DFT results

| Crystal | Symmetry | Case | Functional | off-center displacement of Mg [Å] |
|---|---|---|---|---|
| 4H-SiC | P6₃mc, No. 186 | C-site Mg (Mg_{C}), 4H, C k site, +4 charge state, off-center Mg, resembling a vacancy–interstitial pair | r²SCAN | 1.01 |
| bixbyite In₂O₃ | - | In-site Mg (Mg_{In}), In(C2) site, q = -1 | r²SCAN | 0.01 |
| monoclinic Ga₂O₃ | - | Ga-site Mg (Mg_{Ga}), charge state -1, on the octahedral gallium site | r²SCAN | 0.01 |
| zinc-blende GaAs | F-43m | Mg on Ga's site, charge -1 | r²SCAN | 0.00 |
| InP | - | In-site Mg (Mg_{In}), in the q = -1 charge state | r²SCAN | 0.00 |
| ZnInGaO₄ | R3m, No. 160 | In-site Mg (Mg_{In}), ordered model, q = -1 | r²SCAN | 0.01 |